DFT results

Crystal  Case  Method  Remark  Binding energy of the Mo 3d5/2 photoemission line (zero at the Fermi level, calibrated using one measured line) [eV]  Mo 3d5/2 binding energy shift relative to the substrate peak [eV]
bare Mo(110)  surface Mo atom (bonded to 10 Mo, and to Cl of the adsorbate; level with the adsorbate-free surface's top heavy atom; one of 5 alike) beside reacted TaCl5 (split into Cl3Ta (on Mo) and 2 × Cl (on Mo)), coverage 0.89 per nm²  RPBE ΔSCF on r2SCAN+rVV10 geometries  its lab check passed, but had no case like this; other products may be lower  227.73  -0.17